Calculated properties

r2SCAN+rVV10 predicts that RuGa31Sb8As24 (Cm, No. 8) has an energy of formation of -0.32 eV/atom.
r2SCAN+U gives Mo4(P4O13)(PO4)(P2O7) (P-1) an energy of formation of -2.33 eV/atom.
r2SCAN+rVV10 gives TaRuSb (F-43m) an energy of formation of -0.46 eV/atom.
r2SCAN predicts that CaPd2In7 (I4/mmm) has an energy of formation of -0.47 eV/atom.